Simulation summary

amorphous InGaZnO4 of low density (5.24 g/cm³), O atom (neighbours Ga at 1.81 Å (which has 4 O), Zn at 1.89 Å (3 O), In at 2.08 Å (5 O)), defect-free, quenched sample 4, 1 eV broadening, energy scale calibrated to ZnO's measured peak by r2SCAN with half a core hole (remark: not checked against measurements; a learned potential made the glass) → peak cross-section of the O K-edge absorption (1st of 2 peaks) 1.11 Mb, peak cross-section of the O K-edge absorption (2nd of 2 peaks) 1.24 Mb
wurtzite-phase ZnO, film orientation (0001), biaxial strain ε = -1% by DFT-LDA (remark: not checked against measurements) → lattice constant a 3.156 Å, lattice constant c 5.206 Å
amorphous Si3N4 (NH2: 4.3 nm⁻², NH: 4.3 nm⁻²), C atom (in C3H9Si; bonded to 3 H and Si; one of 3 alike) of the adsorbed product of the step N-H* + SiMe3(NMe2) → N-SiMe3* + HNMe2, θ = 0.86 nm⁻² by r2SCAN ΔSCF on r2SCAN+rVV10 geometries (remark: its lab check passed, but had no case like this; one small patch, and a learned potential made the glass; the surface is metastable, as it has a lower form; the product may have lower forms) → core-level C 1s binding energy (from the vacuum level of the adsorbate-free surface, calibrated to one measured line) 288.35 eV
reaction Ru(C6H6)(chd)* → Ru(cyclo[CH2CHCHCHCHCH])(C6H6)* + H* on Ru(0001) precovered with 7.5 O per nm², 1.59 nm² cell, chd: 1,3-cyclohexadiene by rev-vdW-DF2 → C-H distance in the transition state (breaking bond) 1.73 Å, magnitude of the transition state's imaginary frequency (rigid slab) 694 cm-1, net Bader charge on the adsorbate in the transition state 0.25 e, zero-point correction to the forward barrier -0.16 eV
extra Bi atom in organosilicate glass (SiCOH) with CH2 as a quarter of its bridges, charge state +1, EF at midgap, averaged over the lowest-energy site of each cell by DD-PBE0 on r2SCAN geometries (remark: not checked against measurements; the glass is a bond-switching model) → solution energy (against a free Bi atom) 0.74 eV
TiO2 (anatase, (101) surface, no adsorbates), ordered monolayer of the carboxylic acid C13H26O2 (R-COOH → RCOO* + H*, R = dodecyl, H* on a surface anion), grafting density 2.58 molecules/nm², 1 per simulation cell by rev-vdW-DF2 (remark: this kind of calculation missed its lab check; such tilts were far too large) → tilt of the tails from the surface normal 63 degrees
gaseous InCl2(dmp)⁻, doublet, anion of: dichloro(3-dimethylaminopropyl)indium by ωB97X-D3(BJ) → Hirshfeld charge on the In atom 0.23 e, least positive Hirshfeld charge on one Cl atom -0.48 e, most positive Hirshfeld charge on one Cl atom -0.43 e, Hirshfeld charge on the 3-dimethylaminopropyl ligand -0.32 e, Hirshfeld spin population on the In atom 0.65, lowest Hirshfeld spin population on one Cl atom 0.06
RuSi in Pm-3m, self-supporting film (orientation (110), thickness 1.24 nm), number of atomic layers: 6, T: 300 K, transport axis: [1-10] by RPBE on rescaled r2SCAN geometries (remark: not checked against measurements) → ballistic conductance per width 7.71 G₀/nm, ballistic conductance per cross-sectional area 0.478 ×10¹⁵ S/m², ratio to the bulk's ballistic conductance per area 1.08, ratio to the bulk's conductivity (at the same constant relaxation time) 0.784
the reactant complex of the gas-phase abstraction Ru(PhEt)(chd) + H → Ru(cyclo[C(CHCH3)CHCHCHCHCH])(chd) + H2, doublet; PhEt: ethylbenzene, chd: 1,3-cyclohexadiene by PBE0-D3(BJ)//ωB97X-D3(BJ) (remark: not checked against measurements) → enthalpy at 298 K relative to the separated reactants -71.7 kJ/mol
non-polar orthorhombic (Pbcn) HfO2 with Al on 12.5% of the cation sites and compensating vacancies on 3.12% of the O sites, with the dopants clustered on neighbouring sites, unstrained Hf28Al4O62 supercell by r2SCAN meta-GGA (remark: not checked against measurements) → shortest edge of the pseudocubic cell 4.871 Å, middle edge of the pseudocubic cell 5.161 Å, longest edge of the pseudocubic cell 5.661 Å
amorphous In-Ga-Zn-O (In:Ga:Zn = 1:3:2), O atom (bonded to 2 Ga and 1 Zn; 3.31 Å from the defect) at an O vacancy (charge 0; the missing O was bonded to 2 In and 1 Ga; nearest metals In at 1.6 Å, Ga at 1.9 Å, In at 2.0 Å, Ga at 3.2 Å and Ga at 3.2 Å) by r2SCAN meta-GGA (remark: such values missed their lab check; a learned potential made the glass) → quadrupole coupling C_Q of ¹⁷O -4.24 MHz, field-gradient asymmetry η 0.49
OH-covered Cu2O(100) (5.6 bridging OH per nm²), a model for native Cu oxide, full inhibitor layer of acetic acid (bound by AcOH + OH* → C2H3O2* + H2O), 1.43 nm² supercell, coverage of 5.6 molecules/nm² by rev-vdW-DF2//r2SCAN+rVV10 (remark: r2SCAN+rVV10 missed its lab check on layers' densities and losses) → mean reaction energy per molecule -0.16 eV, reaction energy of putting back the most weakly held molecule 0.01 eV
beryllium-doped tetragonal ZrO2 (space group P42/nmc) with Be on 3.12% of its cation sites and compensating vacancies on 1.56% of its O sites, epitaxially strained to the (001) plane of the polar phase at +2% biaxial strain, in its own lowest-energy orientation, single Zr31BeO63 SQS by r2SCAN+rVV10 (remark: the tetragonal cell is distorted, and is tetragonal only on average) → volume per cation site 35.13 Å³, mean in-plane stress (positive if tensile) 6.6 GPa
Ni2Si in Pnma, randomly placed Ni atoms on Si sites, 12.0 per 100 lattice sites, or 36% of the Si sites by r2SCAN on PBEsol geometries (remark: a cell changed shape, which a film might not allow) → density of states at the Fermi level 0.82 states/(eV atom)
interstitial H in amorphous Ga-Zn-O with an Ga/Zn atomic ratio of 5/1, charge +1, H bonded to an O whose Ga neighbours lie at 1.82 and 1.97 Å, next O at 1.9 Å from the H by r2SCAN meta-GGA (remark: a learned potential made the glass; this method's wavenumbers just missed their lab check) → harmonic O-H stretch wavenumber 3433 cm-1, O-H bond length 0.979 Å, Bader charge of H 0.61 e
elementary step CH3N(CH)CCH* → CH3NCCH* + CH* on CoAl(110) with mixed Al/Co termination by RPBE//rev-vdW-DF2 (remark: not checked against measurements) → reaction energy (each species adsorbed separately) -0.07 eV
single Au adatom on suspended graphene with a tetravacancy made by removing one C atom and its three neighbours, each of its 6 edge atoms terminated by one H by RPBE on r2SCAN+rVV10 geometries (remark: the same calculation in r2SCAN+rVV10 missed its lab check) → binding energy (at its deepest site, against the free atom, positive if bound) 0.81 eV, energy relative to an adatom on the pristine sheet (at its deepest site) -1.02 eV
clean Cu(111), inhibitor layer of pyridine (bound by pyridine → C5H4N* + ½ H2), 1.48 nm² surface unit cell by optB88-vdW//r2SCAN+rVV10 (remark: r2SCAN+rVV10 missed its lab check on layers' densities and losses) → reaction energy per added molecule (from 0 to 0.7 per nm²) -0.22 eV, reaction energy per added molecule (from 0.7 to 1.3 per nm²) -0.26 eV, reaction energy per added molecule (from 1.3 to 2 per nm²) -0.25 eV, reaction energy per added molecule (from 2 to 2.7 per nm²) -0.12 eV, reaction energy per added molecule (from 2.7 to 3.4 per nm²) -0.14 eV, reaction energy per added molecule (from 3.4 to 4 per nm²) -0.21 eV
wurtzite Al0.75Sc0.25N with Y on 16.7% of the cation sites, (0001) film at -3% biaxial strain, one quasi-random Al28Sc12Y8N48 cell by HSE06 on r2SCAN+rVV10 geometries (remark: this method missed its lab check) → calculated band gap (counting any defect levels) 4.28 eV
gaseous ClF4, name: chlorine tetrafluoride by binary-encounter-Bethe (BEB) theory on Hartree-Fock orbitals with an ωB97M-V threshold (remark: not checked against measurements) → total electron-impact ionization cross section at 200 eV 5.99 Å², total electron-impact ionization cross section at 500 eV 4.04 Å², total electron-impact ionization cross section at 1000 eV 2.59 Å²
neutral Si–O bond hydrolysis in Si(OH)3–OSi(OH)3 (SiO2 cluster model) in water, model with 2 extra explicit waters, reacting associatively in pure water by ωB97M-V/C-PCM//B3LYP-D4 (remark: this method missed its lab check) → Gibbs energy barrier at 25 °C (largest rise from the reactants or any minimum reached first) 94.2 kJ/mol, log10 of the Eyring rate per bond in s⁻¹ (25 °C, in pure water) -3.7
clean Mo(110), C atom (in C6H18HfN3; bonded to 3 H and N; C-N 1.47 Å; one of 5 alike) of the adsorbed product of the step Hf(NMe2)4 → Hf(NMe2)3* + NMe2*, θ = 0.89 nm⁻² by PBEsol ΔSCF on r2SCAN+rVV10 geometries (remark: its lab check passed, but had no case like this; the product may have lower forms) → core-level C 1s binding energy (from the Fermi level, calibrated to one measured line) 285.52 eV
a-SiO2 (4.1 OH/nm²), reaction butanal → C4H8O* (in which the surface's O-Si bond parts), 1.45 nm² surface unit cell by rev-vdW-DF2//r2SCAN+rVV10 (remark: not checked against measurements; one patch of a glass that a learned potential made; the slab has a lower form) → reaction energy (from the separated reactants to the adsorbed products) -1.38 eV
amorphous In-Ga-Zn oxide (In:Ga:Zn = 1:2:1), Ga atom (bonded to 4 O; 3.51 Å from the defect) at an O vacancy (charge 0; the missing O was bonded to 1 In, 1 Ga and 1 Zn; nearest metals Ga at 1.6 Å, Zn at 1.8 Å, In at 2.0 Å, Zn at 3.4 Å and Ga at 3.5 Å) by HSE06 on r2SCAN geometries (remark: such values missed their lab check; a learned potential made the glass) → quadrupole coupling C_Q of ⁷¹Ga 7.4 MHz